| compound | symmetry | system | theory | remark | result |
|---|---|---|---|---|---|
| Ga4BP4Sb | - | (11-20) film, about 8 Å thick (on the ordered crystal's own axes) | HISS | doubtful: this k-mesh is coarse for a metal | electron affinity (EA) 4.14 eV |
| Au5Cu2 | No. 15 | - | PET-OMAD-S (machine-learned potential) | - | average volume per atom 15.5 A^3/atom |
| SrMg2PtGa(100) | No. 107 | film 8.7 angstroms in thickness | HISS+SOC | - | calculated Eg 0.00 eV |
| Sr4Sn4O11 | No. 6 | - | PBEsol | - | G_Hill 65.89 GPa; Young's modulus (Voigt–Reuss–Hill average) 167.4 GPa; VRH Poisson's ratio 0.271 |
| orthorhombic SrSnO3 | No. 62 | K at the Sr position, 1/8 substitution | PET-OMat-S (machine-learned potential) | - | substitutional energy 4.14 eV |
| InAlSe2 | C2/c | (001) surface, 12.3 Å film | r2SCAN | - | electron affinity (EA) 3.80 eV |
| Mo5B3 | No. 69 | Ga at the B position (10-fold site), 1/12 substitution | LDA | doubtful: it includes the strain energy of another functional's geometry | substitutional energy 0.64 eV |
| Rb2CrH5 | P4/mmm | Co substituting for Cr, 1 in 4 | rev-vdW-DF2 | not the ground state | M_tot per cell 9 μB; largest on-site spin moment 2.902 μB |